DFT results

transition-state theory on rev-vdW-DF2//r2SCAN+rVV10 (no better than guessing on published processes) run on clean Ru(0001) vs. amorphous SiO₂ with 4.1 OH/nm², initial uptake of RuO4 after the inhibitor butylamine (100 Pa; a layer with a one-molecule gap in each cell wherever it stays), p_precursor = 10 Pa (remark: this method missed its lab check on sticking probabilities; first steps on ideal surfaces, not a film's selectivity; one patch of a glass that a learned potential made; the limits are for a further step that takes 1 s or no time; the slab has a lower form; this approach missed its lab check on selectivity; uptake on Ru(0001) may be too high) finished: lower bound on log10(r_uptake on Ru(0001) / r_uptake on SiO₂) at 150 °C = 12.2, lower bound on log10(r_uptake on Ru(0001) / r_uptake on SiO₂) at 250 °C = 10.7, lower bound on log10(r_uptake on Ru(0001) / r_uptake on SiO₂) at 350 °C = 9.6, upper bound of log_10(r_Ru(0001)/r_SiO₂), r = uptake rate, at 150 °C = 24.7, upper bound of log_10(r_Ru(0001)/r_SiO₂), r = uptake rate, at 250 °C = 23.1, upper bound of log_10(r_Ru(0001)/r_SiO₂), r = uptake rate, at 350 °C = 21.9